First-principles data

HISS run on CoNiCu2 in R3m, No. 160 (remark: doubtful: the cells may be in different spin or electronic states, so their differences needn't come from the stated change) finished: density of states within about 0.2 eV of the Fermi level = 0.218 states/eV per atom, spin polarisation near the Fermi level = -7.89 %, largest spin moment on one atom = 1.808 μB
r²SCAN run on Ta6Co7 (10-11) in R-3m, No. 166, 4.1 Å slab finished: density of states within about 0.2 eV of the Fermi level = 1.138 states/eV per atom
HSE run on MgTiZn2 (1 1 0) in Fm-3m, No. 225, 4.5 Å slab finished: density of states within about 0.2 eV of the Fermi level = 0.665 states/eV per atom
HSE12s run on PtAu in P4/nmm finished: density of states within about 0.2 eV of the Fermi level = 0.506 states/eV per atom, mean Fermi velocity = 6.949 10⁵ m/s
PBEsol+D3 run on TlSe-type In0.5Ga0.5Se (1 0 0), 12.2 Å slab finished: density of states within about 0.2 eV of the Fermi level = 0.164 states/eV per atom
HSE run on CoCu3Sn6 in P21/c, (001) surface, 9.1 Å film finished: density of states within about 0.2 eV of the Fermi level = 0.314 states/eV per atom
GGA-PBEsol run on Co5Ni2, (001) film, about 11 Å thick ({210} on the underlying cubic axes) finished: density of states within about 0.2 eV of the Fermi level = 1.043 states/eV per atom, spin polarisation near the Fermi level = -70.37 %, largest spin moment on one atom = 1.989 μB
GAM run on CeRuSn (0 1 0) in C2/m, No. 12, 9.5 Å slab finished: density of states within about 0.2 eV of the Fermi level = 2.794 states/eV per atom
HSE run on Ti6VRh5 (0 1 0) in Cmmm, No. 65, 12.9 Å slab finished: density of states within about 0.2 eV of the Fermi level = 0.498 states/eV per atom
HSE run on HfZrRuRh in F-43m finished: density of states within about 0.2 eV of the Fermi level = 0.664 states/eV per atom
BEEF-vdW run on Pt2Cu3Al2 (11-20) in R3m, No. 160, 5.5 Å slab finished: density of states within about 0.2 eV of the Fermi level = 0.403 states/eV per atom
GGA-PBEsol run on Mg6Sn5Bi (0 0 1) in Immm, No. 71, 7.2 Å slab (remark: doubtful) finished: density of states within about 0.2 eV of the Fermi level = 0.486 states/eV per atom
vdW-DF-cx run on ZrCoGa in P-62m finished: density of states within about 0.2 eV of the Fermi level = 0.698 states/eV per atom
r²SCAN run on CoTi2Se4 (0 0 1) in C2/m, No. 12, 10.7 Å slab finished: density of states within about 0.2 eV of the Fermi level = 0.322 states/eV per atom, spin polarisation near the Fermi level = 13.66 %, largest spin moment on one atom = 1.854 μB
GGA-PBEsol run on PtAg3, (11-20)-oriented film, ~8 Å slab cut parallel to {110} of the cubic parent structure, with Cu occupying the outermost Ag sites (remark: doubtful) finished: density of states within about 0.2 eV of the Fermi level = 0.396 states/eV per atom
vdW-DF3-opt2 run on NbCoGe (0 0 1) in Pnma, No. 62, 10.6 Å slab finished: density of states within about 0.2 eV of the Fermi level = 0.960 states/eV per atom
optB88-vdW run on CaAuZn3, (100) film, about 8 Å thick (remark: doubtful) finished: density of states within about 0.2 eV of the Fermi level = 0.491 states/eV per atom
HSE run on La2Pd4P3 (1 0 0) in I-4m2, No. 119, 6.2 Å slab finished: density of states within about 0.2 eV of the Fermi level = 0.314 states/eV per atom
r2SCAN+SOC run on ordered Hf0.5Zr0.5Zn2 (1 0 0) in Immm, No. 71, 8.5 Å slab finished: density of states within about 0.2 eV of the Fermi level = 0.972 states/eV per atom
GGA-PBEsol run on aluminum diboride, (11-20)-oriented film, approximately 8 Å thick, with Cd on the outermost Al sites finished: density of states within about 0.2 eV of the Fermi level = 0.230 states/eV per atom
HISS run on Ti5O2, (001)-oriented film, approximately 8 Å thick, with Hf on the outermost Ti sites finished: density of states within about 0.2 eV of the Fermi level = 0.462 states/eV per atom
r²SCAN run on CaLaCo4Ge4 (1 0 1) in P4/mmm, No. 123, 11.1 Å slab finished: density of states within about 0.2 eV of the Fermi level = 0.570 states/eV per atom
r2SCAN+SOC run on Sr2Pd2Bi3 in C2/m, No. 12 finished: density of states within about 0.2 eV of the Fermi level = 0.488 states/eV per atom
HSE run on TiTaCu (1 0 0) in P4/nmm, No. 129, 9.5 Å slab finished: density of states within about 0.2 eV of the Fermi level = 0.672 states/eV per atom
GGA-PBEsol run on WV2IrO8 (0 1 0) in Imm2, No. 44, 9.9 Å slab finished: density of states within about 0.2 eV of the Fermi level = 0.369 states/eV per atom, spin polarisation near the Fermi level = 96.50 %, largest spin moment on one atom = 1.014 μB
LDA run on VCr2 in Cmcm, (010) surface, 18.2 Å film finished: density of states within about 0.2 eV of the Fermi level = 0.704 states/eV per atom
HSEsol run on Sr2Pt4Si3 (1 0 0) in I-4m2, No. 119, 4.1 Å slab finished: density of states within about 0.2 eV of the Fermi level = 0.365 states/eV per atom
r²SCAN run on Ag5Al3 (11-20) in R3m, No. 160, 7.3 Å slab finished: density of states within about 0.2 eV of the Fermi level = 0.296 states/eV per atom
AM05 run on Nb2Pd in I4/mcm, No. 140 finished: density of states within about 0.2 eV of the Fermi level = 1.131 states/eV per atom
SCAN+rVV10 run on ordered AlP0.5As0.5 (11-20) in R-3m, No. 166, 5.4 Å slab finished: density of states within about 0.2 eV of the Fermi level = 0.266 states/eV per atom
HSE run on Co3AuSn2, (10-10)-oriented film, ca. 11 Å thick, in the ordered crystal's own setting, outermost Sn sites occupied by Si finished: density of states within about 0.2 eV of the Fermi level = 0.262 states/eV per atom, spin polarisation near the Fermi level = -6.88 %, largest spin moment on one atom = 1.955 μB
r2SCAN+SOC run on La4Sc in I4/mmm, (110) surface, 10.2 Å film finished: density of states within about 0.2 eV of the Fermi level = 1.697 states/eV per atom